First-principles data

The reaction Si-H* + Ru(EtCp)(dmpd) → Si-Ru(EtCp)* + Hdmpd (ligand exchange on a hydrogen-ended surface; dmpd = 2,4-dimethylpentadienyl) on H-saturated Si(100)-(2×1) dimer surface, one H per dimer atom (in-plane supercell area 1.18 nm²) was studied in r2SCAN+rVV10 (remark: not checked against measurements), where its binding energy before reaction (negative if bound) equals -0.58 eV, its E(separated products) − E(separated reactants) equals 0.93 eV, its reaction energy for the lowest-energy site found, between separated reactants and separated products equals 0.86 eV, its ΔE_rxn from the separated reactants to the adsorbed products, prior to desorption equals -0.61 eV and its product desorption energy equals 1.54 eV.
Within ωB97M-V//r2SCAN+rVV10, the reaction O-TaCl4* + Si2H6 → O-TaHCl3* + SiH2(SiH3)Cl (ligand swap with a co-reactant; following O-H* + TaCl5 → O-TaCl4* + HCl; the grafted Ta is bonded to one O and one OH of the surface) on hydroxylated α-cristobalite SiO₂(101) with 4.9 single silanols per nm² (in-plane supercell area 1.63 nm²) (remark: not checked against measurements) is found to have a binding energy before reaction (negative if bound) of -0.51 eV, an E(separated products) − E(separated reactants) of 0.58 eV, a reaction energy for the lowest-energy site found, between separated reactants and separated products of 0.42 eV, a ΔE_rxn from the separated reactants to the adsorbed products, prior to desorption of 0.09 eV and a product desorption energy of 0.49 eV.